[PET-OMAD-S (machine-learned potential)] Rb2NaIrBr6 (P-3m1), (10-10) surface, 12.7 Å film: surface energy per unit area = 0.08 J m⁻²
[r2SCAN+SOC] Sr2PdIn2 (C2/m), (001) surface, 11.0 Å film (remark: doubtful: it includes the strain energy of another functional's geometry): surface energy per unit area = 0.66 J m⁻²